Simulation summary

## tetragonal Ti₅Se₄(100)/tetragonal Nb₅Se₄(100) junction, lattice match 3
r²SCAN+rVV10 results
interfacial work of separation: 2.12 J m-2
shortest interatomic distance across the interface: 2.53 Å
contact potential difference Φ(film) − Φ(substrate): -0.624 eV

## cubic PbTiO₃(110)/orthorhombic LaGaO₃(100) junction
r²SCAN+rVV10 results
interfacial work of separation: 2.93 J m-2
shortest interatomic distance across the interface: 1.91 Å
interface dipole (ID): -0.0318 eV

## ε-Ni₃N(0001)/fcc Cu(111) junction
r²SCAN+rVV10 results
interfacial work of separation: 4.34 J m-2
shortest interatomic distance across the interface: 2.48 Å
contact potential difference Φ(film) − Φ(substrate): 0.565 eV

## orthorhombic Pd₃Te₂(010)/hexagonal Ru(101̄0) junction
r²SCAN+rVV10 results
interfacial work of separation: 3.28 J m-2
shortest interatomic distance across the interface: 2.58 Å
contact potential difference Φ(film) − Φ(substrate): 0.0207 eV

## face-centered cubic Al(110)/cubic SiGe(110) junction
r²SCAN+rVV10 results
remark: this method failed a lab check: work of separation
interfacial work of separation: 1.81 J m-2

## cubic TiN(100)/orthorhombic Ba₂ZnAs₂(010) junction
r²SCAN+rVV10 results
remark: this method failed a lab check: work of separation
interfacial work of separation: 0.685 J m-2

## body-centered cubic Mo(110)/rutile-type CoF₂(110) junction, lattice match 4
r²SCAN+rVV10 results
remark: this method failed a lab check: work of separation
interfacial work of separation: 1.35 J m-2

## tetragonal WSi₂(101)/orthorhombic Mo₂C(101) junction
r²SCAN+rVV10 results
interfacial work of separation: 3.93 J m-2
shortest interatomic distance across the interface: 1.98 Å
contact potential difference Φ(film) − Φ(substrate): 0.784 eV

## monoclinic Ni₃Sn₄(001)/cubic SiC₂N₄(100) junction, lattice match 2
r²SCAN+rVV10 results
remark: this method failed a lab check: work of separation
interfacial work of separation: 1.06 J m-2

## 1:2 ordered perovskite Ba₃MgNb₂O₉(0001)/rhombohedral MoS₂(0001) junction
r²SCAN+rVV10 results
interfacial work of separation: 0.502 J m-2
shortest interatomic distance across the interface: 2.81 Å
interface dipole (ID): -0.878 eV

## Pna21 ZnSiN2(100) on P63mc AlN(10-10)
r²SCAN+rVV10 results
interfacial work of separation: 4.77 J m-2
shortest interatomic distance across the interface: 1.78 Å
interface dipole (ID): 0.767 eV

## P21/m MoTe2(001) on Pnma NiSi(011)
r²SCAN+rVV10 results
interfacial work of separation: 0.774 J m-2
shortest interatomic distance across the interface: 2.54 Å
contact potential difference Φ(film) − Φ(substrate): -0.102 eV

## CaF2-type NiSi₂(110)/cubic ScB₁₂(100) junction, lattice match 2
r²SCAN+rVV10 results
interfacial work of separation: 2.37 J m-2
shortest interatomic distance across the interface: 2.06 Å
contact potential difference Φ(film) − Φ(substrate): 0.777 eV

## Cmcm LaRh(010) on P42/mnm SnO2(110)
r²SCAN+rVV10 results
remark: this method failed a lab check: work of separation
interfacial work of separation: 2.28 J m-2

## Pm-3m YbIn(111) on P63/mmc V2GaC(0001)
r²SCAN+rVV10 results
interfacial work of separation: 2.93 J m-2
shortest interatomic distance across the interface: 2.80 Å
contact potential difference Φ(film) − Φ(substrate): -0.430 eV

## monoclinic Ti₈Se₃(001)/cubic TaN(100) junction
r²SCAN+rVV10 results
interfacial work of separation: 3.06 J m-2
shortest interatomic distance across the interface: 1.97 Å
contact potential difference Φ(film) − Φ(substrate): 1.01 eV

## cubic GeTe(110)/tetragonal BaTiO₃(100) junction, lattice match 4
r²SCAN+rVV10 results
interfacial work of separation: 0.803 J m-2
shortest interatomic distance across the interface: 1.89 Å
interface dipole (ID): 0.193 eV

## rutile-type RuO₂(110)/orthorhombic NiSi(011) junction, lattice match 2
r²SCAN+rVV10 results
interfacial work of separation: 2.63 J m-2
shortest interatomic distance across the interface: 1.67 Å
contact potential difference Φ(film) − Φ(substrate): 0.758 eV

## bct In(101)/hexagonal CuScO₂(101̄0) junction
r²SCAN+rVV10 results
remark: this method failed a lab check: work of separation
interfacial work of separation: 0.636 J m-2

## face-centered cubic Al(111)/trigonal Ti₆O(0001) junction
r²SCAN+rVV10 results
interfacial work of separation: 3.65 J m-2
shortest interatomic distance across the interface: 2.59 Å
contact potential difference Φ(film) − Φ(substrate): -0.509 eV

## face-centered cubic Al(100)/tetragonal NaMgAs(001) junction
r²SCAN+rVV10 results
remark: this method failed a lab check: work of separation
interfacial work of separation: 0.518 J m-2

## rutile-type IrO₂(101)/hexagonal Ti(101̄1) junction
r²SCAN+rVV10 results
interfacial work of separation: 7.44 J m-2
shortest interatomic distance across the interface: 1.84 Å
contact potential difference Φ(film) − Φ(substrate): 1.36 eV

## P63/mmc TaS2(0001) on Pm-3m ScF3(110), fit 3
r²SCAN+rVV10 results
remark: this method failed a lab check: work of separation
interfacial work of separation: 0.141 J m-2

## P42/mnm TiO2(100) on P4/nmm ThOTe(001)
r²SCAN+rVV10 results
interfacial work of separation: 0.230 J m-2
shortest interatomic distance across the interface: 3.24 Å
interface dipole (ID): 0.132 eV

## tetragonal AgIn₅Se₈(001)/B1 MgO(100) junction
r²SCAN+rVV10 results
interfacial work of separation: 0.430 J m-2
shortest interatomic distance across the interface: 2.36 Å
interface dipole (ID): 0.542 eV

## cubic NbC(100)/B1 HoAs(100) junction
r²SCAN+rVV10 results
interfacial work of separation: 1.11 J m-2
shortest interatomic distance across the interface: 2.56 Å
contact potential difference Φ(film) − Φ(substrate): -0.316 eV

## F-43m BeS(110) on I-42d CuGaSe2(101)
r²SCAN+rVV10 results
interfacial work of separation: 0.246 J m-2
shortest interatomic distance across the interface: 2.22 Å
interface dipole (ID): -0.252 eV

## cubic ScPdSb(100)/sodalite-type Ca₄Al₆O₁₃(100) junction
r²SCAN+rVV10 results
interfacial work of separation: 0.921 J m-2
shortest interatomic distance across the interface: 1.97 Å
interface dipole (ID): 1.59 eV

## PbFCl-type LaSF(001)/cubic Si(100) junction
r²SCAN+rVV10 results
interfacial work of separation: 1.02 J m-2
shortest interatomic distance across the interface: 2.29 Å
interface dipole (ID): -0.514 eV

## monoclinic Ba₂TiO₄(001)/trigonal Sm₂O₂S(011̄1) junction
r²SCAN+rVV10 results
interfacial work of separation: 0.767 J m-2
shortest interatomic distance across the interface: 2.37 Å
interface dipole (ID): -1.62 eV

## cementite-type Cr₃C(010)/tetragonal Ag₄SiO₄(110) junction
r²SCAN+rVV10 results
remark: this method failed a lab check: work of separation
interfacial work of separation: 3.50 J m-2

## Fm-3m Pt(111) on P42/mnm MoO2(101)
r²SCAN+rVV10 results
interfacial work of separation: 2.56 J m-2
shortest interatomic distance across the interface: 2.17 Å